DFT results

| formula | symmetry | case | theory | remark | result |
|---|---|---|---|---|---|
| Ag2InSn | P2/c | superlattice with 4/4 periodicity | PET-OMat-S (machine-learned potential) | - | enthalpy of formation 0.02 eV/atom |
| ordered SnTe0.25Se0.25S1.5 | C2 | superlattice with 1/1 periodicity | GGA-PBEsol | - | enthalpy of formation -0.27 eV/atom |
| MnCdPI | P3m1 | - | GGA-PBEsol | - | net magnetic moment μ 1.01 μB per atom |
| KLaTiRuO6 | P4/mmm | superlattice with 2/2 periodicity | GGA-PBEsol | - | N(E) within ~0.4 eV of E_F 0.317 states/eV per atom; spin polarization near the Fermi level -22.69 % |
| BiSbSe3 | - | nanosheet, parallel-stacked bilayer, Se on top of Sb | vdW-DF-C09 | doubtful | VBM depth below vacuum 5.43 eV |
| ordered Cd0.5Zn0.5Se0.5S0.5 | P-4m2 | superlattice with 4/4 periodicity | r²SCAN | - | m_e* 0.13 m₀ |
| Li2HfV | Pmmm | - | PET-OMAD-S (machine-learned potential) | - | enthalpy of formation 0.43 eV/atom |
| TaNbCN | Pmma | superlattice with 1/1 periodicity | PET-OMat-S (machine-learned potential) | - | average volume per atom 11.0 Å³/atom |